## CdHg2Te4Zn [No. 38]
LDA results
ΔE_f: -0.26 eV/atom

## NaBeSb [P63/mmc]
PBEsol results
ΔE_f: -0.17 eV/atom

## Ba2ScAsS2O4 [I4/mmm]
r2SCAN results
ΔE_f: -2.10 eV/atom

## I6LaRbTl2 [No. 146]
SCAN results
remark: doubtful: it includes the strain energy of another functional's geometry
ΔE_f: -1.44 eV/atom

## Cu7Ru [No. 123]
PBEsol results
ΔE_f: 0.16 eV/atom

## MoPdTi [No. 129]
PBEsol results
ΔE_f: -0.43 eV/atom

## V4AuSiC2 [P-6m2]
HSE06 results
ΔE_f: -0.55 eV/atom

## Ag3AuBi4Sr4 [No. 8]
PBEsol results
ΔE_f: -0.66 eV/atom

## AlB4Ta [No. 191]
MS-PBEl results
ΔE_f: -0.35 eV/atom

## Ta3NbAs4 [C2]
r2SCAN results
ΔE_f: -0.67 eV/atom

## MoReS3Te [No. 156]
r2SCAN+D3(BJ)-ATM results
ΔE_f: -0.57 eV/atom

## Cd2MgTe3 [No. 36]
TM results
ΔE_f: -0.50 eV/atom

## AgMg3Zn2 [No. 38]
MACE-MPA-0 (machine-learned potential) results
ΔE_f: -0.10 eV/atom

## SnSr2 [No. 225]
PET-OMat-S (machine-learned potential) results
ΔE_f: -0.60 eV/atom

## CuHfNi [No. 107]
RPA@r2SCAN results
ΔE_f: -0.34 eV/atom

## Pt2ScZn [No. 139]
optB86b-vdW results
remark: doubtful: it includes the strain energy of another functional's geometry
ΔE_f: -0.99 eV/atom